Calculated properties

Formula & Space group & System & expt. & Method & Remark & Result \\
\hline
La$_3$Y$_3$In$_3$Mg$_2$Al & Imm2 & - & - & MACE-MPA-0 (machine-learned potential) & - & bulk modulus K 50 GPa \\
SrYIr$_4$ & F$\bar{4}$3m & - & - & DFT (PBEsol) & - & heat of formation -0.49 eV atom⁻¹ \\
Li$_3$ClI$_2$ & Imm2 & - & - & DFT (PBEsol) & - & CBM effective mass 0.39 m_e \\
MoRuRhPt & Pmmm & - & - & DFT (PBEsol) & - & min. optical phonon freq. at Γ (imag. as negative) 94.76 1/cm; EPC constant λ 0.591; mean free path l$_e$ of conduction electrons at 300 K 4.191 nm \\
In$_4$LaCd & P4/mmm & - & - & HSE06 hybrid DFT & - & min. optical phonon freq. at Γ (imag. as negative) 40.55 1/cm \\
CsH$_2$N & Cm & biaxially strained by +2% in the (100) plane & - & vdW-DF2 & - & min. optical phonon freq. at Γ (imag. as negative) -41.78 1/cm \\
LiIrAs$_2$O$_6$ & R3 & - & - & MACE-MPA-0 (machine-learned potential) & doubtful: it relaxed to a cell whose proportions differ from the given one's by over 8% & arithmetic mean of the Voigt and Reuss shear moduli 12.47 GPa; Young's modulus (Voigt–Reuss–Hill average) 32.57 GPa; single-crystal elastic constant C11 102.3 GPa; single-crystal elastic constant C12 40.28 GPa; single-crystal elastic constant C13 0.01 GPa; single-crystal elastic constant C33 29.81 GPa \\
GaSbNP & P3m1 & - & - & HISS & - & bulk modulus K 73 GPa \\
Ti2Ni & I4/mmm & - & Ti2Ni (Fd-3m): formation enthalpy = -20 kcal/mol (298 K) & PET-OMat-S (machine-learned potential) & - & heat of formation -0.31 eV atom⁻¹ \\
HfCuP & P$\bar{6}$m2 & - & - & LDA (VWN) & - & density of states within about 0.2 eV of the Fermi energy 0.099 states/eV per atom \\
CdCuOS & P4/nmm & biaxially strained by +1.5% in the (100) plane & - & HSE03 & without LO-TO splitting & ω$_{max}$(Γ) 632 1/cm \\
BaPtSe$_6$ & P$\bar{1}$ & - & - & DFT (PBEsol) & - & heat of formation -0.53 eV atom⁻¹ \\
Sc$_3$IrIn$_2$Al$_3$ & P$\bar{6}$2m & - & - & DFT (PBEsol) & - & min. optical phonon freq. at Γ (imag. as negative) 100.3 1/cm; basal-plane resistivity due to electron-phonon scattering at 300 K 27.62 μΩ cm; phonon-limited resistivity along the c axis at 300 K 22.55 μΩ cm; EPC constant λ 0.201; mean free path l$_e$ of conduction electrons at 300 K 9.565 nm \\
ordered VSi$_{0.75}$Ge$_{0.25}$ & R3 & - & - & PET-OMAD-S (machine-learned potential) & without LO-TO splitting & ω$_{max}$(Γ) 447 1/cm \\
NaRbK$_2$OI$_2$ & I4mm & - & - & DFT-LDA & - & single-crystal elastic constant C33 39.09 GPa; single-crystal elastic constant C44 1.43 GPa; Poisson's ratio (Voigt–Reuss–Hill average) 0.361; longitudinal sound velocity v$_l$ (polycrystalline) 2.839 km/s; polycrystalline transverse sound velocity 1.323 km/s; Θ$_D$ (elastic) 141.2 K \\
ReRh$_2$ & Cmcm & under 7.5 GPa pressure & - & HSE06 hybrid DFT & without LO-TO splitting & ω$_{max}$(Γ) 277 1/cm \\